First-principles data

Ni$_2$Ge$_3$O$_8$ in C2/m by r2SCAN+U, with HSE06's ε∞ -> highest vibration at Γ, with the longitudinal shift 768 cm⁻¹
CrO(OH) in Pmn2$_1$ by r2SCAN+U, with HSE06's ε∞ -> highest vibration at Γ, with the longitudinal shift 2657 cm⁻¹
Na$_6$Cu$_3$Ti$_2$GeO$_{12}$ in P$\bar{1}$ by r2SCAN+U, with HSE06's ε∞ -> highest vibration at Γ, with the longitudinal shift 726 cm⁻¹, static birefringence 2.41
Fe$_2$VO$_5$ in C2/c by r2SCAN+U, with HSE06's ε∞ -> highest vibration at Γ, with the longitudinal shift 801 cm⁻¹, largest principal refractive index 2.55
Gd$_4$W$_4$SiO$_{20}$ in I4$_1$/a by r2SCAN, with HSE06's ε∞ -> highest vibration at Γ, with the longitudinal shift 959 cm⁻¹, width of negative permittivity between 770 and 1250 cm⁻¹ 79 cm⁻¹
FeTi$_6$SbO$_{16}$ in Pmmm by r2SCAN+U, with PBEsol+U's ε∞ -> highest vibration at Γ, with the longitudinal shift 804 cm⁻¹, static birefringence 3.24
Cu3V2O8 in P21/c by r2SCAN+U, with HSE06's ε∞ -> highest vibration at Γ, with the longitudinal shift 954 cm⁻¹, largest principal refractive index 2.21
TiVO$_4$ in Aem2 by r2SCAN, with HSE06's ε∞ -> highest vibration at Γ, with the longitudinal shift 1018 cm⁻¹, largest principal refractive index 2.39
TiV2O6 in P21 by r2SCAN+U, with HSE06's ε∞ -> highest vibration at Γ, with the longitudinal shift 886 cm⁻¹, largest principal refractive index 2.65
Na6Cu3Ti2SnO12 in C2/m by r2SCAN, with HSE06's ε∞ -> highest vibration at Γ, with the longitudinal shift 676 cm⁻¹, static birefringence 2.55
Cu$_2$MnTi$_2$O$_8$ in C2 by r2SCAN+U, with HSE06's ε∞ -> highest vibration at Γ, with the longitudinal shift 777 cm⁻¹, static birefringence 1.89